{"compound": "magnesium iron chromium oxide (MgFeCrO4)", "space_group": "P4122", "system": "at 600 kelvin", "method": "r2SCAN+U", "κL along a in a single 100 nm grain [W/m·K]": 8.4, "b-axis lattice thermal conductivity of a single 100 nm grain [W/m·K]": 8.4, "c-axis κph within one 100 nm crystallite [W/m·K]": 8.8}
{"compound": "yttrium copper fluoride (YCu2F8)", "space_group": "I422", "method": "r2SCAN meta-GGA", "remark": "has imaginary modes; without LO-TO splitting", "highest Γ-point phonon frequency [1/cm]": 567}
{"compound": "L-LiTa3O8", "method": "r2SCAN meta-GGA", "√⟨u²⟩ per Cartesian component for Li at 298 K [Å]": 0.142, "√⟨u²⟩ per Cartesian component for Ta at 298 K [Å]": 0.062, "√⟨u²⟩ per Cartesian component for O at 298 K [Å]": 0.077}
{"compound": "F2 I2 O6 Sn1", "space_group": "P21", "method": "r2SCAN+rVV10", "high-frequency edge of the phonon DOS [1/cm]": 858, "highest Γ-point LO phonon wavenumber [1/cm]": 858, "DOS-weighted average phonon frequency ωav [1/cm]": 345, "Debye temp. (from avg. phonon frequency) [K]": 661, "largest phonon band gap [1/cm]": 115, "E_ZPE [meV/atom]": 64.1}
{"compound": "cesium strontium uranium telluride (Cs3Sr2UTe6)", "space_group": "C2/m", "method": "r2SCAN+rVV10", "phonon free energy Fph(50 K) [meV/atom]": 13, "phonon free energy Fph(100 K) [meV/atom]": 4, "phonon free energy Fph(200 K) [meV/atom]": -31, "phonon free energy Fph(298 K) [meV/atom]": -78, "phonon free energy Fph(600 K) [meV/atom]": -266, "phonon free energy Fph(1000 K) [meV/atom]": -576}
{"compound": "magnesium zinc telluride (MgZnTe2)", "space_group": "Pmn21", "system": "mobile electrons", "method": "r2SCAN + SOC", "maximum PF/τ at 300 K with a Seebeck coefficient of at least 100 μV/K in magnitude [×10¹⁰ W/(m K² s)]": 4.9, "maximum PF/τ at 600 K with a Seebeck coefficient of at least 100 μV/K in magnitude [×10¹⁰ W/(m K² s)]": 29}
{"compound": "Ag2 Mg1 S4 Si1", "space_group": "I-4", "system": "holes", "method": "HSE06 + SOC", "thermopower at 600 K for a doping level of 1e+18 cm⁻³ [uV/K]": 743, "thermopower at 600 K for a doping level of 1e+19 cm⁻³ [uV/K]": 544, "thermopower at 600 K for a doping level of 1e+20 cm⁻³ [uV/K]": 348, "thermopower at 600 K for a doping level of 1e+21 cm⁻³ [uV/K]": 166}
{"compound": "copper beryllium gallium selenide (CuBe2GaSe4)", "space_group": "I-42m", "method": "r2SCAN meta-GGA", "remark": "signs depend on the cell's orientation", "r63 (electronic contribution) [pm/V]": -0.65, "r41 (electronic contribution) [pm/V]": -0.64}
{"compound": "YSc2AlS6", "space_group": "R3", "method": "r2SCAN meta-GGA", "high-frequency edge of the phonon DOS [1/cm]": 410, "highest Γ-point LO phonon wavenumber [1/cm]": 410, "DOS-weighted average phonon frequency ωav [1/cm]": 221, "Debye temp. (from avg. phonon frequency) [K]": 423, "largest phonon band gap [1/cm]": 0, "E_ZPE [meV/atom]": 41.0}
{"compound": "Nb2Ru3Sn2 intermetallic", "space_group": "R3m", "method": "r2SCAN + SOC", "remark": "The undoped crystal's own electrons and holes change the coefficient by 10 μV/K or more up to 10¹⁸ per cm³ at 300 K, up to 10¹⁹ at 600 K and up to 10²⁰ at 900 K, and the second set's often at heavier doping and lower temperature too. Those values, of which some even have their sign reversed, hang on the gap, and on giving electrons and holes the same relaxation time. HSE06 gives these bands a gap of 0.69 eV", "Seebeck coefficient S of the undoped material at 300 K [uV/K]": -236, "Seebeck coefficient S of the undoped material at 600 K [uV/K]": -119, "Seebeck coefficient S of the undoped material at 900 K [uV/K]": -70}
{"compound": "H1 Li1 O3 Se1", "space_group": "P212121", "method": "r2SCAN meta-GGA", "average on-site harmonic force constant for lithium [N/m]": 73, "average on-site harmonic force constant for hydrogen [N/m]": 205, "average on-site harmonic force constant for selenium [N/m]": 578, "average on-site harmonic force constant for oxygen [N/m]": 285}
{"compound": "C2H3KS3", "space_group": "P21/c", "system": "electrons", "method": "HSE06 + SOC", "thermopower at 600 K for a doping level of 1e+18 cm⁻³ [uV/K]": -746, "thermopower at 600 K for a doping level of 1e+19 cm⁻³ [uV/K]": -547, "thermopower at 600 K for a doping level of 1e+20 cm⁻³ [uV/K]": -349, "thermopower at 600 K for a doping level of 1e+21 cm⁻³ [uV/K]": -146}
{"compound": "F5 O7 V4", "space_group": "P1", "method": "r2SCAN+U and HSE06", "remark": "signs depend on the cell's orientation", "piezoelectric constant e31 [C m⁻²]": -0.59, "piezoelectric constant e32 [C m⁻²]": -0.52, "piezoelectric constant e33 [C m⁻²]": -0.76, "piezoelectric constant e34 [C m⁻²]": -0.19, "piezoelectric constant e35 [C m⁻²]": 0.48, "piezoelectric constant e36 [C m⁻²]": 0.01}
{"compound": "Ag2 Ge1 S2 Se1", "space_group": "Cmc21", "system": "holes", "method": "HSE06 + SOC", "thermopower at 900 K for a doping level of 1e+18 cm⁻³ [uV/K]": 732, "thermopower at 900 K for a doping level of 1e+19 cm⁻³ [uV/K]": 534, "thermopower at 900 K for a doping level of 1e+20 cm⁻³ [uV/K]": 338, "thermopower at 900 K for a doping level of 1e+21 cm⁻³ [uV/K]": 156}
{"compound": "PdIn6Ga2O8", "space_group": "Fm-3m", "system": "holes", "method": "r2SCAN + SOC", "remark": "The undoped crystal's own electrons and holes change the coefficient by 10 μV/K or more up to 10¹⁸ per cm³ at 900 K, and the second set's often at heavier doping and lower temperature too. Those values hang on the gap, and on giving electrons and holes the same relaxation time. r2SCAN usually makes a gap too narrow. HSE06 gives these bands a gap of 1.86 eV; The holes are so heavy that they may hop rather than move in bands, which the calculation assumes", "thermopower at 900 K for a doping level of 1e+18 cm⁻³ [uV/K]": 679, "thermopower at 900 K for a doping level of 1e+19 cm⁻³ [uV/K]": 691, "thermopower at 900 K for a doping level of 1e+20 cm⁻³ [uV/K]": 495, "thermopower at 900 K for a doping level of 1e+21 cm⁻³ [uV/K]": 294}
{"compound": "barium platinum selenide (Ba2PtSe)", "space_group": "R-3m", "system": "at 600 kelvin", "method": "r2SCAN+rVV10", "lattice thermal conductivity κL [W/m·K]": 1.4, "isotope-pure lattice thermal conductivity (LTC) [W/m·K]": 1.4, "lattice thermal conductivity of a polycrystal with 100 nm grains [W/m·K]": 1.2, "lattice component of thermal diffusivity [mm²/s]": 1.1, "volumetric specific heat at constant volume [MJ/(m³ K)]": 1.21, "anharmonic phonon line width in % of frequency (heat-capacity-weighted average)": 3.2}